First-principles data

| compound | space group | system | theory | result |
|---|---|---|---|---|
| CsGaHg2Se4 | I222 | (001) surface plane, slab thickness = 4.6 Å | SG4 | calculated band gap 2.3 eV |
| In3Al5N8 | Cm | neutral N vacancy (site 1 of 8), 48-atom cell, from the pure elements | r²SCAN | E_f 3.3 eV |